Simulation summary

1. mono-H-terminated Si(111), one H per top-layer Si, etch step (*Si)GeI3 + H(g) → *Si• + GeHI3(g) (H• breaking the last Ge-Si back bond, from the Ge side), surface area of 1.15 nm² per cell: transition-state theory on HSE06-D3(BJ)//r2SCAN+rVV10 with a ωB97M-V cluster correction (remark: r2SCAN+rVV10 missed its lab check on barriers; semilocal DFT tends to lower or remove radicals' barriers) lg(r/s⁻¹) per free surface site at 25 °C, starting from the gas at a pressure of 1 Torr -1.6, lg(r/s⁻¹) per free surface site at 250 °C, starting from the gas at a pressure of 1 Torr 1.4, lg(r/s⁻¹) per free surface site at 600 °C, starting from the gas at a pressure of 1 Torr 3.0
2. VO(OiPr)3 adsorbed on α-cristobalite SiO2(101) with 4.9 single silanols per nm², non-dissociative adsorption, θ = 0.61 nm⁻²: HSE06-D3//r2SCAN+rVV10 (remark: the same calculation in r2SCAN+rVV10 missed its lab check) ΔE_ads (negative means binding) -1.44 eV
3. single palladium atom on free-standing monolayer 1H-MoS2 with O in place of both S atoms of one column: HSE06+rVV10 on r2SCAN+rVV10 geometries (remark: the same calculation in r2SCAN+rVV10 missed its lab check) ΔETS for atom permeation, referenced to the gas-phase atom 2.95 eV, energy difference between the penetration transition state and an adatom on the pristine sheet, positive if the transition state is higher 5.10 eV
4. unsupported orthorhombic TiO2(100) film (α-PbO2 type, Pbcn, 10 cation layers), Miller indices referred to a 4.5 × 5.5 × 4.9 Å cell, clean surface: r2SCAN+rVV10 (remark: not checked against measurements) effective coordination number (ECoN) of cation layer 1, counted from the surface (average of the two surfaces) 4.5, effective coordination number (ECoN) of cation layer 2, counted from the surface (average of the two surfaces) 5.8, effective coordination number (ECoN) of cation layer 3, counted from the surface (average of the two surfaces) 5.6, effective coordination number (ECoN) of cation layer 4, counted from the surface (average of the two surfaces) 5.6, effective coordination number (ECoN) of cation layer 5, counted from the surface (average of the two surfaces) 5.6
5. N on O's site in amorphous InGaZnO4 (cooled at 3 K/ps), at an O site originally bonded to Ga at 1.84 Å, Ga at 1.86 Å, In at 2.20 Å, Fermi level at the conduction band minimum, against ½N2 and ½O2: DD-PBE0 (remark: a learned potential made the glass; not checked against measurements, and a related check on crystals missed; one site in one model; includes a lasting rearrangement of the glass) defect formation energy E^f[X^q] for q = +1 6.37 eV
6. reaction Ru(dmbd)(CO)3* + O* → Ru(dmbd)(CO)2* + CO2* on Ru(0001), dmbd: 2,3-dimethylbutadiene: harmonic transition-state theory on rev-vdW-DF2 (remark: this method missed its lab check on barriers; a ligand is bound by another atom than usual; only an estimate, as no saddle converged) log10 of the forward rate constant in s⁻¹ at 200 °C, per site at unit coverages -6.0, log10 of the forward rate constant in s⁻¹ at 300 °C, per site at unit coverages -2.5, log10 of the forward rate constant in s⁻¹ at 400 °C, per site at unit coverages -0.1
7. the reaction MoCpN(CO)* → MoN(CO)* + (Cp)* on Mo(110): RPBE//rev-vdW-DF2 (remark: only an estimate, as no saddle converged) activation energy from the adsorbed reactant 2.08 eV
8. corundum (aluminum oxide), native O interstitial, charge +1, spin 1/2, about C1 symmetry, nucleus: O with 4 Al at 1.88 to 1.94 Å, 2.3 Å from the atom with the most spin: PBEsol on HSE06 geometries isotropic ¹⁷O HFCC -5.08 MHz, A_dip(¹⁷O) (A∥ = A_iso + 2A_dip) -7.81 MHz, eQV_zz/h at the ¹⁷O nucleus -2.48 MHz, local spin population from Voronoi analysis 0.044 electrons
9. Ruddlesden-Popper Sr2TiO4 with 1 Pb for Sr in 4 formula units, stress-free, space group Cm, the ideal Ruddlesden-Popper cell's axes a ≤ b: LDA (remark: not checked against measurements; includes local shifts around the defects) average polar shift of Ti in the a direction 0.000 angstrom, mean Ti polar displacement ⟨ub⟩ 0.020 angstrom, mean Ti polar displacement along the c axis 0.004 angstrom
10. reaction Ti(N(CH3)2)(NH2)(Cp)* + H* → Ti(NH2)(Cp)* + HN(CH3)2* on N/Ti-terminated TiN(100): RPBE//rev-vdW-DF2 (remark: this method puts whole depositions too far uphill) ΔEr (each adsorbed species calculated separately) 0.04 eV
11. cadmium telluride (CdTe), vanadium substituting for Cd: r2SCAN+rVV10 with HSE06 band edges (remark: spin-orbit coupling matters here, and is left out; less sure for a partly filled d or f shell; this method missed its lab check) (+1/0) thermodynamic transition level above the valence band edge 0.88 eV, donor ionization energy (+1/0) 0.69 eV
12. zinc-blende AlP (F-43m), interstitial Si: HSE nearest-neighbour distance dNN of Si (neighbour: Al), charge +2 2.57 angstrom, nearest-neighbour distance dNN of Si (neighbour: P), charge +1 2.26 angstrom, nearest-neighbour distance dNN of Si (neighbour: P), charge 0 2.27 angstrom
13. the gas-phase dissociation HfH(iPr)3 → HfH(iPr)2 + iPr: B2GP-PLYP-D3(BJ)//ωB97X-D3(BJ) (remark: not checked against measurements) bond dissociation energy (BDE) at 0 K 3.25 eV
14. m-hafnia, Ta interstitial, charge +2, spin 1/2, about C1 symmetry, nucleus: Hf with 7 O at 2.11 to 2.24 Å and 1 Ta at 2.76 Å, 2.76 Å from the atom with the most spin: DD-PBE0 on HSE06 geometries local spin population from Voronoi analysis 0.176 electrons
15. β-silicon nitride (P63/m), pair made of B substituting for Si and O substituting for N, charge -1, spin 1/2, on the N site with 3 Si at a mean 1.74 Å, about C1 symmetry, nucleus: N with 3 Si at 1.71 to 1.74 Å, 2.86 Å from the atom with the most spin: r2SCAN on HSE06 geometries (remark: this charge is never the stable one) ¹⁴N nuclear quadrupole coupling constant -2.09 MHz, local spin population from Voronoi analysis 0.038 electrons
16. gas-phase protolysis WH2Cp2 + CH3OH → WH(CH3O)Cp2 + H2: PW6B95-D3(BJ)//ωB97X-D3(BJ) (remark: the same calculation in ωB97M-V missed its lab check on transition metals' reaction enthalpies) enthalpy of reaction at 298 K 11.5 kJ/mol